crystal, case, method, largest F–W–S bond angle [degrees]
gaseous WF5(SH)⁺, "doublet, cation of: pentafluoro(sulfanyl)tungsten", ωB97X-D3(BJ), 179